* 2H-aluminum nitride, Ga_Al-Zr_Al pair, charge 0, spin 1/2, about Cs symmetry, nucleus: Al with 4 N at 1.85 to 1.90 Å, 3.21 Å from the atom with the most spin, mean of 2 alike: PBEsol on HSE06 geometries (remark: the sign means little, as η is near 1) quadrupole coupling eQVzz/h of ²⁷Al 2.19 MHz